When ordered PbSe<sub>0.5</sub>S<sub>0.5</sub> in R-3m, #166 is calculated with r²SCAN+rVV10, the volume is 27.6 Å^3/atom.